First-principles data

harmonic transition-state theory on RPBE//rev-vdW-DF2 predicts that *HCO → *CO + *H on theta-CuAl₂(001) (Al-terminated) has a 200 °C forward rate constant, log10(k/s⁻¹) of 0.3, a 300 °C forward rate constant, log10(k/s⁻¹) of 2.6, a 400 °C forward rate constant, log10(k/s⁻¹) of 4.3 and a 300 °C reverse rate constant per site at unit coverages, log10(k/s⁻¹) of 13.1.
harmonic transition-state theory on RPBE//rev-vdW-DF2 predicts that bond cleavage in CHOH* yielding COH* + H* on ε-TaN(101̄1) terminated by N atoms has a 200 °C forward rate constant, log10(k/s⁻¹) of 7.5, a 300 °C forward rate constant, log10(k/s⁻¹) of 8.6, a 400 °C forward rate constant, log10(k/s⁻¹) of 9.3 and a 300 °C reverse rate constant per site at unit coverages, log10(k/s⁻¹) of 3.6.
harmonic transition-state theory on RPBE//rev-vdW-DF2 predicts that the reaction Ir(MeCp)(chd)* → Ir(cyclo[C(CH2)CHCHCHCH])(chd)* + H* on Ir(111) precovered with 7.4 O per nm² (1.61 nm² cell, chd: 1,3-cyclohexadiene) (remark: an adsorbed state may be short-lived; the barrier may be too high, as the path starts above the reactants' lowest state; may be too fast, as any rise to the separated fragments isn't counted; the reactant is unbound in this method, so this means little) has a 200 °C forward rate constant, log10(k/s⁻¹) of 1.2, a 300 °C forward rate constant, log10(k/s⁻¹) of 3.3 and a 400 °C forward rate constant, log10(k/s⁻¹) of 4.7.
harmonic transition-state theory on rev-vdW-DF2 gives the Cu(111)-mediated cleavage SiH₂N(C(CH₃)(NCH(CH₃)₂))(CH(CH₃)₂)_ads → iPr-amd_ads + SiH₂_ads (iPr-amd: N,N'-diisopropylacetamidinate) (remark: this method missed its lab check on barriers) a 200 °C forward rate constant, log10(k/s⁻¹) of 4.5, a 300 °C forward rate constant, log10(k/s⁻¹) of 5.8, a 400 °C forward rate constant, log10(k/s⁻¹) of 6.7 and a 300 °C reverse rate constant per site at unit coverages, log10(k/s⁻¹) of 9.9.